When the (100) facet of B$_2$C$_4$CsN (Amm2) is calculated with r2SCAN+rVV10 (remark: may be polar), the surface energy γ is 0.67 J/m2.
We ran r2SCAN+U on BCo$_7$Cs$_{16}$Li$_{16}$O$_{32}$ (P1) and found that its mean atomic volume is 16.5 Å^3/atom.
We ran r2SCAN on the (110) surface of KLa3S2F6 (P4mm) and found that its surface energy γ is 0.57 J/m2.
We ran r2SCAN on He$_\text{i}$ in As$_3$Zr$_4$ (I-43d) and found that its binding energy for single-He insertion is -2.78 eV, its partial atomic volume of a single added He atom is 8.2 Å3 and its net cell magnetic moment change ΔM for one added He atom is 0.00 μ_B.
We ran HSE06 on CaMnSi (P4/nmm) and found that its calculated min. direct gap is 0.44 eV.
In the lab, Y2Si2O7 (C2/m) shows a density of 4.05 g/cm³ (keiviite, monoclinic, thortveitite group). When beta-Y2Si2O7 (C2/m) is calculated with PBE0, the calculated min. direct gap is 7.37 eV, the D$_{calc}$ is 4.02 g cm⁻³ and the energy above the convex hull of competing phases is -21 meV atom⁻¹.
When BeCoO$_4$Rh (Pnma) is calculated with r2SCAN+U, the D$_{calc}$ is 5.85 g cm⁻³, the energy above the convex hull of competing phases is 86 meV atom⁻¹ and the Fermi-level density of states is 0.23 per eV per atom.
When emplectite (BiCuS$_2$) is calculated with r2SCAN+D4, the shear elastic modulus is 27 GPa and the E-modulus is 69 GPa.
We ran r2SCAN+U on H$_\text{i}$ in calcite-type vanadium borate and found that its binding energy for single-H insertion is -1.06 eV, its partial atomic volume of a single added H atom is 6.4 Å3 and its net cell magnetic moment change ΔM for one added H atom is 1 μ_B.
We ran r2SCAN on the (001) facet of Co$_2$Ge$_3$Tb$_3$ (Cmcm) and found that its surface energy γ is 1.23 J/m2.
We ran r2SCAN (on a learned potential's structures, which DFT didn't relax again where its forces were small, with any size correction from that potential's own relaxations) on strontium germanate (Pm-3m) and found that its 3D O vacancy migration barrier is 0.52 eV.
When Nb$_7$O$_{20}$Sn$_3$ (C2/c) is calculated with r2SCAN, the mean atomic volume is 12.9 Å^3/atom.
We ran r2SCAN on Cu$_{15}$O$_8$ (R-3m) and found that its mean atomic volume is 13.0 Å^3/atom.
We ran r2SCAN+rVV10 on Ca$_2$LaN$_2$ (P-3m1) and found that its shear elastic modulus is 22 GPa and its E-modulus is 57 GPa.
When Ir$_2$Ni$_8$PbTe$_2$Zn$_8$ (I4/mmm) is calculated with r2SCAN, the mean atomic volume is 14.7 Å^3/atom.
We ran r2SCAN on the (0001) surface of Ta4Si3N8 (P63/mmc) and found that its surface energy γ is 1.85 J/m2.
When the (110) facet of ordered ZrNiSn$_{0.25}$Ge$_{0.75}$ (P-43m) (spin-paired calculation) is calculated with r2SCAN+rVV10, the surface energy γ is 2.55 J/m2.
We ran DD-r2SCANH with spin-orbit coupling on As$_4$Ca$_5$Cu$_2$Ga$_2$S$_2$ (R3m) and found that its energy by which the lowest direct gap exceeds the band gap with the DD-r2SCANH functional is 0.00 eV.
When NaSr6O6F (P1) is calculated with PBEsol, the shear elastic modulus is 49 GPa and the E-modulus is 121 GPa.
When BMn$_3$SnY (P6/mmm) is calculated with r2SCAN, the D$_{calc}$ is 6.78 g cm⁻³, the energy above the convex hull of competing phases is 166 meV atom⁻¹, the E$_{coh}$ is 4.14 eV atom⁻¹ and the Fermi-level density of states is 0.50 per eV per atom.
When C$_4$Hf$_2$NNbZr$_2$ (P6$_3$/mmc) is calculated with r2SCAN, the total magnetic moment per atom is 0.00 μB/atom.
We ran r2SCAN+U on Ca$_6$CoFeO$_{24}$Se$_8$ (I-4) (remark: the magnetic order is undecided) and found that its total magnetic moment per atom is 0.17 μB/atom.
As measured, HgTe (F-43m) has a cohesive energy of 1.65 eV per atom. As measured, HgTe (zincblende, F-43m) has a density of 8.12 g/cm³ (300 K). When cinnabar HgTe (P3121) is calculated with r2SCAN+rVV10, the D$_{calc}$ is 8.79 g cm⁻³ and the E$_{coh}$ is 1.75 eV atom⁻¹.
We ran G0W0 with spin-orbit coupling on Zr3AsN3 (C2/m) and found that its calculated bandgap is 0.73 eV.